{"compound": "dried amorphous SiO2, with strained, exposed Si and 1.4 free OH per nm²", "system": "C atom (bonded to H and 2 N; C-N 1.33 Å) of intact adsorbed 1,2,4-triazole, coverage 0.69 per nm²", "method": "r²SCAN ΔSCF on r²SCAN+rVV10 geometries", "remark": "not checked against measurements; one small patch, and a learned potential made the glass; the surface is metastable, as it has a lower form; less sure, as electrons probably drifted into a level that the hole pulls down", "core-level C 1s binding-energy shift (relative to C bonded to H and 2 N in gaseous triazole, 1.32 and 1.34 Å from its heavy neighbours) [eV]": 1.53, "final-state (screening) part of the C 1s shift (relative to C bonded to H and 2 N in gaseous triazole, 1.32 and 1.34 Å from its heavy neighbours) [eV]": -0.96}